Computed values

compound; space group; theory; shear modulus μ [GPa]; Young's modulus of elasticity [GPa]; ν; crystallographic density D_x [g cm⁻³]; inverse volume compressibility [GPa]; universal anisotropy factor A_U
Cr2GeO4F2; Pnma; r2SCAN+U; 74.0; 185; 0.25; 4.68; 122; 0.27
orthorhombic In2Rh2Mg7; Immm; r2SCAN; 25.8; 67.8; 0.31; 4.64; 57.8; 1.7
tetragonal Au3Cu2Ta; P4/mmm; r2SCAN; 43.6; 121; 0.38; 16.1; 172; 3.5
tetragonal Al15Ga4Zn; P4/mmm; r2SCAN; 28.2; 76.2; 0.35; 3.88; 83.7; 0.03
La3Au8Al3; C2/m; r2SCAN; 31.6; 85.6; 0.35; 11.6; 94.0; 0.49
tetragonal ZnSrAsF; P4/nmm; r2SCAN; 34.4; 86.7; 0.26; 5.35; 59.5; 0.46
KEuPS4; Pnma; r2SCAN+rVV10; 7.7; 20.9; 0.35; 3.31; 23.1; 5.1
trigonal Fe8W3Ti; P3m1; r2SCAN; 107; 272; 0.27; 11.2; 200; 0.06
rhombohedral NiAg6F8; R-3; r2SCAN+U; 16.0; 45.0; 0.40; 6.98; 78.2; 0.70
Hf2FePtBi2; I-42d; r2SCAN; 58.2; 153; 0.31; 13.5; 135; 0.09
tetragonal NiPrB4; I4/mmm; r2SCAN; 150; 356; 0.18; 6.28; 187; 0.09
rhombohedral ZnCuP; R3m; r2SCAN; 28.8; 78.1; 0.36; 5.51; 86.3; 3.5
orthorhombic HfAsS; Immm; r2SCAN; 75.1; 185; 0.23; 8.36; 112; 0.46
triclinic GaNa6P3; P-1; r2SCAN; 19.8; 48.3; 0.22; 2.21; 28.1; 0.30
triclinic SnIn6Mg2; P-1; r2SCAN; 11.2; 30.8; 0.38; 6.26; 43.3; 2.2
D019 Rh3Mo; P63/mmc; r2SCAN; 142; 367; 0.29; 12; 296; 0.08